dissociation of ZrCl(OH) into Zr(OH) and Cl in the gas phase by ωB97M-V//ωB97X-D3(BJ) (remark: not checked against measurements; a ground state's spin is unsure) → D_0 5.12 eV
gaseous Ir(NH2)2, name: diamidoiridium by r2SCAN-D4//ωB97X-D3(BJ) (remark: not checked against measurements; a ground state's spin is unsure) → adiabatic ionisation potential (AIP) 7.87 eV
hydroxylated MgO(111) with 13.1 bridging OH per nm², reaction OH* + MeSO3H → O3SMe* + H2O (surface group's replacement), 0.91 nm² cell by r2SCAN+rVV10 (remark: not checked against measurements) → energy change on going from the separated reactants to the separated products -1.16 eV, pre-desorption reaction energy, from separated reactants to adsorbed products -1.73 eV, E_des of the gaseous product 0.57 eV
free-standing (100) film of 4 cation layers cut from body-centred tetragonal (P42/mnm) GaN, indexed on a 5.5 × 5.5 × 3.2 Å cell, bare by r2SCAN+rVV10 (remark: not checked against measurements; the k-mesh can miss a band edge) → E_vac − E_CBM(bulk) averaged over both faces 3.65 eV
bare W(110) versus amorphous SiO2 with 4.1 OH per nm², initial uptake of (cyclopentadienyl)tris(dimethylamido)hafnium after the inhibitor 1,3-dimethylimidazol-2-ylidene (100 Pa; a full layer wherever it stays), precursor at 10 Pa by transition-state theory on rev-vdW-DF2//r2SCAN+rVV10 (no better than guessing on published processes) (remark: this method missed its lab check on sticking probabilities; first steps on ideal surfaces, not a film's selectivity; one patch of a glass that a learned potential made; the slab has a lower form; this approach missed its lab check on selectivity; uptake on SiO2 may be too high; uptake on W(110) is rough) → log10 of the ratio of the uptake rate on W(110) to that on SiO2 at 150 °C -25.2, log10 of the ratio of the uptake rate on W(110) to that on SiO2 at 250 °C -22.4, log10 of the ratio of the uptake rate on W(110) to that on SiO2 at 350 °C -20.6
methylated amorphous SiO2 as a model for SiOCH, with 2.8 Si–CH3 nm⁻² and 1.4 OH nm⁻², reaction O-H* + Mo(NMe2)4 → O-Mo(NMe2)3* + HNMe2 (Mo(NMe2)4 = tetrakis(dimethylamido)molybdenum), 1.45 nm² cell by r2SCAN+rVV10 (remark: not checked against measurements; one patch of a glass that a learned potential made; the slab may have a lower form) → ΔE_r for non-interacting reactants going to non-interacting products -0.72 eV, annealed-surface reaction energy, separated reactants to separated products -0.83 eV
clean (110) facet of Mo, tricarbonyl(trimethylenemethane)ruthenium adsorbed on a full inhibitor layer of bis(dimethylamino)dimethylsilane (bound by SiMe2(NMe2)2 → SiC6H17N2* + ½ H2; 2.0 per nm²), less one molecule per cell,, 1.54 nm² cell by transition-state theory on optB88-vdW//r2SCAN+rVV10 (remark: not checked against measurements; the adsorbed molecule has taken so much charge that it has all but reacted; the inhibitors move aside, over an unknown barrier; with estimated vibrations) → molecular desorption activation energy from the local Arrhenius slope at 250 °C 4.82 eV, log10 k_des (k_des in s⁻¹) for desorption of the intact molecule at 150 °C -37.6, log10 k_des (k_des in s⁻¹) for desorption of the intact molecule at 250 °C -26.6, log10 k_des (k_des in s⁻¹) for desorption of the intact molecule at 350 °C -19.2
amorphous Al2O3 layer between (110)-oriented tungsten electrodes with an additional 6.2 oxygen atoms per square nanometre, Al atom (bonded to 5 O at 1.80 to 1.93 Å; 3.0 Å into the amorphous Al2O3 from the electrode's outer plane) in a stack by r2SCAN (remark: one small model of the interface; the stack has a lower, rebuilt form) → Bader atomic charge Q_B(Al) in the electronic ground state 2.58 e, number of electrons gained by the core-ionized atom in bands within ~1 eV of E_F 0.03
gaseous Fe(CO)(NO)2, name: carbonyldinitrosyliron by ωB97M-V//ωB97X-D3(BJ) (remark: not checked against measurements; spin-contaminated) → IP_vert 8.19 eV, adiabatic ionisation potential (AIP) 7.73 eV, VEA 0.95 eV, adiabatic electron affinity (AEA) 1.44 eV, vertical detachment energy of the anion 1.61 eV
In-Ga-Zn oxide (amorphous, 2:3:1 metal atomic ratio), O atom (bonded to 2 Ga and 1 Zn at 1.84 to 1.92 Å), defect-free, quenched sample 2 by HSE06 on r2SCAN geometries (remark: such values missed their lab check; a learned potential made the glass) → ¹⁷O quadrupolar coupling constant C_Q 5.27 MHz
beta-Si3N4 (space group P63/m), P on Si's site next to a vacancy of Si, in its lowest form at each charge by HSE06 (remark: not checked against measurements) → P_min (q = -3, E_F at VBM), lowest principal value of the elastic dipole tensor P_ij (P > 0 for expansion) -4.6 eV, middle eigenvalue of the elastic dipole tensor, charge state -3, E_F at the valence band maximum (positive for lattice expansion) 5.9 eV, most positive principal value of the elastic dipole tensor for charge state -3, Fermi level pinned at the VBM (positive for an expansive defect) 14.4 eV
Zr-Pb compound Zr5Pb3 (space group P63/mcm), r2SCAN structure by r2SCAN with spin–orbit coupling → mean Fermi velocity v_F 3.35 ×10⁵ m/s
Sc-substituted GaN in the rocksalt structure (Sc cation-site fraction 37.5%), stress-free, one quasi-random Ga30Sc18N48 cell by r2SCAN+rVV10 → unit-cell dimension a 4.328 Å
second transition state for cleavage of the Si–O bond in the SiO2 cluster model Si(OSiH3)2(OH)-OSiH3 by H2F3⁻ in water, 3 further explicit waters, etchant at 1 mol/L, associative path; at this point: H transfer by B3LYP-D4/C-PCM → interatomic distance r(Si-O) for the bond to the departing group 1.864 Å, magnitude of the unstable-mode frequency 454 1/cm
a regular O atom near the interface of amorphous SiO2 on amorphous InGaZnO4, 1.5 Å into the amorphous SiO2 from interface 2, total charge +1, reaction: among the atoms of O-H, a step that breaks Ga-O, Zn-O, Zn-O and O-H and forms Ga-O and O-H by HSE06 (remark: one path at one site in one model; a more direct path may be much lower; an end point may not be fully relaxed; more than one step, with one saddle converged; the path dips below its start; not checked against measurements) → E_a (forward) 1.16 eV
In-Ga-Zn oxide (amorphous, 1:4:1 metal atomic ratio), O atom (bonded to 2 In and 1 Ga; 1.58 Å from the defect) at interstitial H (charge -1; as a hydroxyl; nearest metals Ga at 2.4 Å, Zn at 2.6 Å, In at 2.8 Å, In at 2.9 Å and Ga at 3.2 Å) by HSE06 on r2SCAN geometries (remark: such values missed their lab check; a learned potential made the glass; metals trap two of the electrons, and in HSE06 such forms are almost never as stable as charge +1) → ¹⁷O quadrupolar coupling constant C_Q 2.55 MHz